{"formula": "O vacancy with one H inside, in amorphous InSnO (cation ratio In:Sn = 1:1)", "xc": "HISS", "remark": "a learned potential made the glass; not checked against measurements", "site-to-site variation (standard deviation) of the reaction energy per H, vacancy (q = 0) filled from H2 gas to give the filled vacancy (q = +1), Fermi level at CBM [eV]": 0.45, "site-to-site variation (standard deviation) of the reaction energy per H, vacancy (q = +2) filled from H2 gas to give the filled vacancy (q = +1), Fermi level at CBM [eV]": 0.36}
{"formula": "two H sitting in one O vacancy of amorphous Ga-Zn oxide having Ga:Zn = 1:5", "xc": "r²SCAN", "remark": "a learned potential made the glass; not checked against measurements", "site-to-site variation (standard deviation) of the reaction energy per H, vacancy (q = 0) filled from H2 gas to give the filled vacancy (q = 0), Fermi level at CBM [eV]": 0.22, "site-to-site variation (standard deviation) of the reaction energy per H, vacancy (q = +2) filled from H2 gas to give the filled vacancy (q = 0), Fermi level at CBM [eV]": 0.31}